First-principles data

| Crystal | Space group | Method | Bulk modulus [GPa] |
|---|---|---|---|
| GaAl3Sb4 | Amm2 | PET-OMat-S (machine-learned potential) | 49 |